With ωB97M-V//r2SCAN+rVV10, we obtain for the reaction [C2H2N3]* + HfCp(NMe2)3 → NMe2* + [C2H2N3]Hf(C5H5)(NMe2)2* (HfCp(NMe2)3 = (cyclopentadienyl)tris(dimethylamido)hafnium) at a full inhibitor layer of 1,2,4-triazole (bound by triazole + OH* → C2H2N3* + H2O; 4.2 per nm²) on amorphous HfO2 with 6.7 OH per 100 Å² of surface (1.19 nm² cell) (remark: not checked against measurements; one patch of a glass that a learned potential made) a reaction energy from the separated reactants to the adsorbed products of -0.65 eV.
With rev-vdW-DF2//r2SCAN+rVV10, we obtain for the reaction [C2H3O2]* + Mo(CO)6 → [C2H3O2]Mo(CO)5* + CO at a full inhibitor layer of acetic acid (bound by AcOH → C2H3O2* + ½ H2; 5.6 per nm²), less one molecule per cell, on TiN(100) (clean surface) (1.78 nm² cell) (remark: not checked against measurements; other bonds change too) a reaction energy from the separated reactants to the adsorbed products of 0.42 eV.